Calculated properties

r2SCAN-L predicts that VMoIr6 (space group Fm-3m) (remark: doubtful: it includes the strain energy of another functional's geometry) has an excess enthalpy over a mechanical mixture of Pm-3m VIr3 and Pm-3m MoIr3 of -2.191 meV atom⁻¹.